Simulation summary

r2SCAN meta-GGA run on Lu4MnS7 [Cm] finished: largest atomic moment = 4.34 μB, magnetisation = 0.00 T, lead of parallel spins over the best other order = -10 meV per magnetic atom
r²SCAN+rVV10 run on Cu(OH)F [P21] finished: largest atomic moment = 0.67 μB, magnetisation = 0.00 T, lead of parallel spins over the best other order = -37.5 meV per magnetic atom
HSE06 hybrid DFT run on LaAc3Fe4O12 [P42/nmc] finished: largest atomic moment = 3.97 μB, magnetisation = 0.00 T, lead of parallel spins over the best other order = -233 meV per magnetic atom
r2SCAN meta-GGA run on TiFe2Co4Si [R-3m] finished: largest atomic moment = 3.06 μB, magnetisation = 1.44 T, size of the spin polarisation at Fermi level = 8 %, lead of parallel spins over the best other order = 53 meV per magnetic atom
r²SCAN+rVV10 run on MgMn2Sb2 [P42/nmc] finished: largest atomic moment = 4.17 μB, magnetisation = 0.00 T, lead of parallel spins over the best other order = -312.3 meV per magnetic atom
r2SCAN meta-GGA run on TlPdF3 [Pm-3m] finished: largest atomic moment = 1.23 μB, magnetisation = 0.00 T
r²SCAN+U+rVV10 run on Cs2CuMnCl6 [C2/m] (remark: the magnetic order is undecided) finished: largest atomic moment = 4.45 μB, magnetisation = 0.00 T, lead of parallel spins over the best other order = -7 meV per magnetic atom
r2SCAN meta-GGA run on BaCr2F7 [C2] finished: largest atomic moment = 3.00 μB, magnetisation = 0.61 T, lead of parallel spins over the best other order = 1.9 meV per magnetic atom
r2SCAN meta-GGA run on Mn2NiIr [Pmmm] finished: largest atomic moment = 3.54 μB, magnetisation = 0.00 T, size of the spin polarisation at Fermi level = 0.0 %, lead of parallel spins over the best other order = -41 meV per magnetic atom
DFT (PBE) run on Ba2Eu2Hf3O10 [I4/mmm] finished: largest atomic moment = 6.58 μB, magnetisation = 0.64 T, lead of parallel spins over the best other order = 0.0 meV per magnetic atom
r²SCAN+U+rVV10 run on Mn2Ge3O8 [R-3m] finished: largest atomic moment = 4.18 μB, magnetisation = 0.00 T, lead of parallel spins over the best other order = -2 meV per magnetic atom
DFT (PBE) run on In2VI4 [Pbam] finished: largest atomic moment = 2.61 μB, magnetisation = 0.12 T, lead of parallel spins over the best other order = 0.0 meV per magnetic atom
r2SCAN meta-GGA run on Ca2Cr2O5 [Ima2] finished: largest atomic moment = 2.30 μB, magnetisation = 0.00 T, lead of parallel spins over the best other order = -50 meV per magnetic atom
HSE06 hybrid DFT run on Ba2ReO4 [I4/mmm] finished: largest atomic moment = 1.33 μB, magnetisation = 0.00 T
r2SCAN meta-GGA run on Na3Fe2O6 [C2/m] (remark: the magnetic order is undecided) finished: largest atomic moment = 2.44 μB, magnetisation = 0.00 T, lead of parallel spins over the best other order = -44 meV per magnetic atom
r2SCAN meta-GGA run on NaBa2RhO6 [Imm2] finished: largest atomic moment = 1.17 μB, magnetisation = 0.00 T, lead of parallel spins over the best other order = -20 meV per magnetic atom